[RPBE] Co diffusion along the Σ5 (210)[001] symmetric tilt grain boundary in bcc Nb (remark: the same calculation in r2SCAN missed its lab check; may depend on the cell's width): activation energy for migration of the Co interstitial or interstitialcy along [12̄0] = 2.35 eV